Computed values

Calculations on the neutral nitrogen vacancy (site 1 of 3) in Ta4Nb4CN3 (space group P3m1) (48-atom cell) with HISS yield an electronic density of states near the Fermi level (within about 0.4 eV) of 0.367 states/eV per atom. Calculations on the neutral hafnium vacancy (6-fold site) in hafnium cobalt silicide (Hf3Co4Si4) (space group Immm) (33-atom cell) with DFT-PBEsol yield an electronic density of states near the Fermi level (within about 0.4 eV) of 0.687 states/eV per atom. Calculations on lead at the palladium position in palladium diselenide (PdSe2) (space group Pa-3) (1 in 8) with hybrid DFT (HSE06) yield an electronic density of states near the Fermi level (within about 0.4 eV) of 0.425 states/eV per atom. With DFT (r2SCAN), we obtain for the neutral zirconium vacancy in intermetallic ZrAuInSn (space group Pmmm) (32-atom cell) an electronic density of states near the Fermi level (within about 0.4 eV) of 0.393 states/eV per atom. With r2SCAN+SOC, we obtain for intermetallic PdPt9Al6 (space group Pm) (far pair) an electronic density of states near the Fermi level (within about 0.4 eV) of 0.284 states/eV per atom. Calculations on intermetallic Ir2Cu3Al3 (space group P3m1) with optB88-vdW yield an electronic density of states near the Fermi level (within about 0.4 eV) of 0.373 states/eV per atom. Calculations on fluorine at the oxygen position (site 4 of 8) in hafnium tantalum titanium oxide (HfTa2TiO8) (space group Cm) (1 in 24) with BEEF-vdW yield an electronic density of states near the Fermi level (within about 0.4 eV) of 0.196 states/eV per atom. Calculations on intermetallic ScPt5Pd2 (space group I4/mmm) with HISS yield an electronic density of states near the Fermi level (within about 0.4 eV) of 0.615 states/eV per atom. With r2SCAN+D3(BJ)-ATM, we obtain for Zr4N3 (space group P-1) an electronic density of states near the Fermi level (within about 0.4 eV) of 0.364 states/eV per atom. With OFR2, we obtain for gallium at the germanium position in scandium ruthenium germanide (ScRu2Ge2) (space group I4/mmm) (25% Ga) an electronic density of states near the Fermi level (within about 0.4 eV) of 0.551 states/eV per atom. With DFT (r2SCAN), we obtain for aluminum at the boron position (site 1 of 3) in yttrium tetraboride (YB4) (space group P4/mbm) (1 in 32) an electronic density of states near the Fermi level (within about 0.4 eV) of 0.122 states/eV per atom. With WC, we obtain for gold at the ruthenium position in ruthenium iron iridium silicide (RuFeIrSi) (space group F-43m) (25% Au) an electronic density of states near the Fermi level (within about 0.4 eV) of 0.869 states/eV per atom, a degree of spin polarisation around E_F of -57.56 %, a total magnetic moment per cell of 14.68 Bohr magnetons and a largest local magnetic moment (spin contribution) of 2.864 Bohr magnetons. Calculations on Sc3FeSi3 (space group C2/m) with DFT (r2SCAN) yield an electronic density of states near the Fermi level (within about 0.4 eV) of 0.590 states/eV per atom. Calculations on Cu substituting for Ir (site 2 of 2) in VMoIr6 (space group P-6m2) (8.33% Cu) with DFT-PBEsol yield an electronic density of states near the Fermi level (within about 0.4 eV) of 0.618 states/eV per atom. With r2SCAN-L, we obtain for neutral gold on the indium site in indium gold antimonide (InAu2Sb) (space group P-6m2) (32-atom cell) an electronic density of states near the Fermi level (within about 0.4 eV) of 0.327 states/eV per atom. With optB86b-vdW+U, we obtain for vanadium at the cadmium position in rock-salt cadmium oxide (1 in 16) an electronic density of states near the Fermi level (within about 0.4 eV) of 0.151 states/eV per atom, a degree of spin polarisation around E_F of 83.85 %, a total magnetic moment per cell of 2.338 Bohr magnetons and a largest local magnetic moment (spin contribution) of 2.215 Bohr magnetons. With DFT-PBEsol, we obtain for strontium calcium gallium germanide (Sr2CaGa2Ge2) (space group Immm) an electronic density of states near the Fermi level (within about 0.4 eV) of 0.335 states/eV per atom. Calculations on nickel palladium silicide (NiPd2Si4) (space group C2/m) with DFT (r2SCAN) yield an electronic density of states near the Fermi level (within about 0.4 eV) of 0.294 states/eV per atom and a ΔE_mix vs. C2/m Pd3Si4 and C2/m Ni3Si4 of 3.997 meV atom⁻¹. Calculations on cobalt at the silicon position in iron aluminum silicide (Fe2Al3Si) (space group Fd-3m) (1 in 4) with AM05 yield an electronic density of states near the Fermi level (within about 0.4 eV) of 0.786 states/eV per atom, a degree of spin polarisation around E_F of -17.54 %, a total magnetic moment per cell of 3.378 Bohr magnetons and a largest local magnetic moment (spin contribution) of 1.193 Bohr magnetons. With HISS, we obtain for hafnium at the strontium position (16-fold site) in intermetallic Sr3Ag11 (space group C2/m) (1 in 6) an electronic density of states near the Fermi level (within about 0.4 eV) of 0.344 states/eV per atom. With OFR2, we obtain for intermetallic HfBi2 (space group P4/nmm) (remark: doubtful) an electronic density of states near the Fermi level (within about 0.4 eV) of 0.349 states/eV per atom. With HSE12, we obtain for Mn5Si3-type Y5Si3 an electronic density of states near the Fermi level (within about 0.4 eV) of 0.382 states/eV per atom. Calculations on lead at the bismuth position in intermetallic YbAgBi (space group P63mc) (1 in 12) with r2SCAN+rVV10 (remark: doubtful: the average over energy may be far from the value at the Fermi level itself, and can even change the other way) yield an electronic density of states near the Fermi level (within about 0.4 eV) of 4.452 states/eV per atom. With hybrid DFT (HSE06), we obtain for zirconium titanium nitride (Zr4Ti3N7) (space group P-1) an electronic density of states near the Fermi level (within about 0.4 eV) of 0.300 states/eV per atom.